According to PET-MAD-S 1.6 (machine-learned potential), Ca3SnPb2Se6 (space group C2/m) has a bulk modulus of 51 GPa. At the r2SCAN meta-GGA level, orthorhombic GeC₃ (space group Imm2, no. 44) shows a bulk modulus of 262 GPa. According to PET-OMat-S (machine-learned potential), tetragonal Ag-Mg-In-Ga compound Ag₄Mg₂InGa (space group P4/mmm, no. 123) has a bulk modulus of 69 GPa. According to DFT (PBEsol), BaSrGa4O8 (space group P-31m) has a bulk modulus of 99 GPa. At the rVV10 level, trigonal Pt₃Se₄Te₂ (space group P3̄m1, no. 164) shows a bulk modulus of 52 GPa. According to rVV10, triclinic NiSe₆IBr (space group P1, no. 1) has a bulk modulus of 22 GPa. At the PET-OMAD-S (machine-learned potential) level, cubic CsCdCl3 (space group Pm-3m) shows a bulk modulus of 33 GPa. At the MACE-MPA-0 (machine-learned potential) level, monoclinic silver aluminum gallium oxide (Ag₃Al₂GaO₆) (space group C2/m, no. 12) shows a bulk modulus of 150 GPa. At the PET-MAD-S 1.6 (machine-learned potential) level, tetragonal Mg₂ZnSeTe₂ (space group I4̄m2, no. 119) shows a bulk modulus of 43 GPa. According to DFT (PBEsol), HfZrSbN (space group P-6m2) has a bulk modulus of 161 GPa. According to PET-OMat-S (machine-learned potential), orthorhombic Mg₂PbGeN₄ (space group Pmn2₁, no. 31) has a bulk modulus of 118 GPa. According to DFT (PBEsol), orthorhombic Zr-Mg-In compound Zr₂MgIn (space group Cmmm, no. 65) has a bulk modulus of 89 GPa. At the PET-OMat-S (machine-learned potential) level, tetragonal Ag-Ni-Ga compound AgNi₂Ga (space group P4/mmm, no. 123) shows a bulk modulus of 143 GPa. According to PET-OMAD-S (machine-learned potential), tetragonal Al₂CS (space group I4̄2d, no. 122) has a bulk modulus of 113 GPa. According to HSE06 hybrid DFT, cubic Mg-Zn-Cd-In compound Mg₄Zn₃CdIn₄ (space group P4̄3m, no. 215) has a bulk modulus of 45 GPa. According to DFT (PBEsol), orthorhombic BaScAgTe₂Se (space group Cmcm, no. 63) has a bulk modulus of 47 GPa. According to DFT (PBEsol), Pb5SnTe6 (space group P-3m1) has a bulk modulus of 45 GPa. At the DFT (PBEsol) level, monoclinic In₂GaAl₃As₄Sb₂ (space group Cm, no. 8) shows a bulk modulus of 58 GPa. According to SevenNet-l3i5 (machine-learned potential), orthorhombic Si₅C₃Ge₂ (space group Imm2, no. 44) has a bulk modulus of 105 GPa. According to PET-OMAD-S (machine-learned potential), Hg6ZnS2Se5 (space group R3m) has a bulk modulus of 53 GPa. According to DFT-LDA, cubic Re-Fe-In compound ReFe₂In (space group Fm3̄m, no. 225) has a bulk modulus of 257 GPa. According to PET-MAD-S 1.6 (machine-learned potential), trigonal indium scandium molybdenum oxide (InScMo₂O₈) (space group P3̄m1, no. 164) has a bulk modulus of 35 GPa. According to SevenNet-l3i5+D3(BJ) (machine-learned potential), monoclinic In₄GaAs₃Sb₂ (space group Cm, no. 8) has a bulk modulus of 49 GPa. At the PET-OMAD-S (machine-learned potential) level, tetragonal B₇NP₆ (space group I4̄m2, no. 119) shows a bulk modulus of 176 GPa.